r2SCAN meta-GGA gives an O atom (bonded to 1 Ga and 2 Zn; to 1 Ga and 3 Zn without the defect; 3.72 Å from the defect) at interstitial H (charge -1; as a hydroxyl; nearest metals Zn at 2.1 Å, Ga at 2.3 Å, Ga at 2.5 Å, In at 2.9 Å and In at 3.2 Å) in a-InGaZnO4 (cooling rate 270 K/ps) (remark: such values missed their lab check; a learned potential made the glass; metals trap two of the electrons, and in HSE06 such forms are almost never as stable as charge +1; includes a lasting rearrangement of the glass) a C_Q(¹⁷O) of 4.62 MHz and an asymmetry η_Q of the quadrupole coupling tensor of 0.47.
r²SCAN with semicore states predicts that an O atom (bonded to 2 In, 1 Ga and 1 Zn at 1.93 to 2.20 Å) in a-InGaZnO (In:Ga:Zn = 3:1:2) (defect-free, quenched sample 7) (remark: such values missed their lab check; a learned potential made the glass) has a C_Q(¹⁷O) of 1.04 MHz.
LAK on r²SCAN geometries predicts that an O atom (bonded to 3 Ga; 3.45 Å from the defect) at an O vacancy (charge +2; the missing O was bonded to 2 Ga and 1 Zn; nearest metals Zn at 2.1 Å, Ga at 2.7 Å, Ga at 2.9 Å, Ga at 3.3 Å and Ga at 3.3 Å) in a-InGaZnO (In:Ga:Zn = 1:2:1) (remark: such values missed their lab check; a learned potential made the glass; includes a lasting rearrangement of the glass) has a C_Q(¹⁷O) of 5.37 MHz.
r2SCAN meta-GGA gives an O atom (bonded to 2 Ga and 1 Zn; 2.46 Å from the defect) at an O vacancy holding two H (charge 0; as two H on metals; the missing O was bonded to 3 Ga; nearest metals Ga at 1.6 Å, Ga at 2.2 Å, Ga at 3.1 Å, Zn at 3.2 Å and Ga at 3.3 Å) in amorphous oxide of Ga and Zn in the atomic ratio 2:1 (remark: such values missed their lab check; a learned potential made the glass) a C_Q(¹⁷O) of -5.44 MHz and an asymmetry η_Q of the quadrupole coupling tensor of 0.61.
LAK on r²SCAN geometries gives an O atom (bonded to 1 Ga and 3 Zn; 3.32 Å from the defect) at an O vacancy (charge +2; the missing O was bonded to 1 In, 1 Ga and 2 Zn; nearest metals In at 2.4 Å, Zn at 2.5 Å, Zn at 2.8 Å, Ga at 3.0 Å and Ga at 3.3 Å) in a-InGaZnO (In:Ga:Zn = 1:3:2) (remark: such values missed their lab check; a learned potential made the glass; the sign means little, as η is near 1) a C_Q(¹⁷O) of 3.81 MHz.
r2SCAN meta-GGA predicts that an O atom (bonded to 2 In and 1 Zn; 2.79 Å from the defect) at an O vacancy (charge +2; the missing O was bonded to 3 In; nearest metals In at 2.1 Å, In at 2.2 Å, In at 2.3 Å, In at 3.2 Å and In at 3.3 Å) in a-InGaZnO (In:Ga:Zn = 3:1:1) (remark: such values missed their lab check; a learned potential made the glass) has a C_Q(¹⁷O) of -5.33 MHz and an asymmetry η_Q of the quadrupole coupling tensor of 0.70.
HSE06 on r²SCAN geometries predicts that an O atom (bonded to 2 In and 2 Zn; 3.18 Å from the defect) at interstitial H (charge +1; as a hydroxyl; nearest metals Zn at 2.2 Å, Zn at 2.4 Å, Zn at 2.5 Å, Ga at 2.5 Å and In at 2.7 Å) in a-InGaZnO (In:Ga:Zn = 1:1:2) (remark: such values missed their lab check; a learned potential made the glass) has a C_Q(¹⁷O) of 1.79 MHz.
r2SCAN meta-GGA predicts that an O atom (bonded to 4 In; 3.03 Å from the defect) at an O vacancy holding two H (charge +2; as one H on metal and a hydroxyl; the missing O was bonded to 4 In; nearest metals In at 2.1 Å, In at 2.2 Å, In at 2.7 Å, In at 3.1 Å and In at 3.5 Å) in amorphous In-Zn oxide (In:Zn = 2:1) (remark: such values missed their lab check; a learned potential made the glass; the sign means little, as η is near 1) has a C_Q(¹⁷O) of 1.45 MHz and an asymmetry η_Q of the quadrupole coupling tensor of 0.96.
HSE06 on r²SCAN geometries predicts that an O atom (bonded to 1 Ga and 2 Zn; 2.65 Å from the defect) at interstitial H (charge -1; as H on metal; nearest metals Zn at 1.7 Å, In at 2.0 Å, Zn at 2.4 Å, Ga at 3.2 Å and In at 3.2 Å) in a-InGaZnO (In:Ga:Zn = 4:2:3) (remark: such values missed their lab check; a learned potential made the glass; usually not the lowest form at this charge; the sign means little, as η is near 1) has a C_Q(¹⁷O) of 5.03 MHz.
HSE06 on r²SCAN geometries predicts that an O atom (bonded to 1 In and 2 Ga; 2.88 Å from the defect) at an O vacancy holding two H (charge +2; as one H on metal and a hydroxyl; the missing O was bonded to 2 In and 2 Ga; nearest metals Ga at 2.0 Å, In at 2.2 Å, Ga at 2.2 Å, In at 2.7 Å and Ga at 3.4 Å) in amorphous oxide of In and Ga in the atomic ratio 3:1 (remark: such values missed their lab check; a learned potential made the glass) has a C_Q(¹⁷O) of 5.05 MHz.
HSE06 on r²SCAN geometries gives an O atom (of a hydroxyl; neighbours Ga at 2.05 Å (which has 5 O), Zn at 2.12 Å (5 O), In at 2.22 Å (5 O); H at 0.984 Å; 0.98 Å from the defect) at interstitial H (charge +1; as a hydroxyl; nearest metals Zn at 2.6 Å, Ga at 2.7 Å, Zn at 2.8 Å, Zn at 2.8 Å and In at 2.9 Å) in a-InGaZnO (In:Ga:Zn = 5:1:6) (remark: such values missed their lab check; a learned potential made the glass) a C_Q(¹⁷O) of -5.98 MHz and an asymmetry η_Q of the quadrupole coupling tensor of 0.60.
r2SCAN meta-GGA gives an O atom (neighbours Zn at 1.90 Å (which has 4 O), In at 2.13 Å (6 O), In at 2.15 Å (5 O); 3.86 Å from the defect) at an O vacancy holding one H (charge -1; as H on metal; the missing O was bonded to 3 In and 1 Ga; nearest metals Ga at 1.6 Å, In at 2.2 Å, In at 2.4 Å, In at 2.5 Å and Ga at 3.4 Å) in a-InGaZnO (In:Ga:Zn = 2:1:2) (remark: such values missed their lab check; a learned potential made the glass; it may ionize in a larger cell; metals trap two of the electrons, and in HSE06 such forms are almost never as stable as charge +1; includes a lasting rearrangement of the glass) a C_Q(¹⁷O) of 4.57 MHz and an asymmetry η_Q of the quadrupole coupling tensor of 0.35.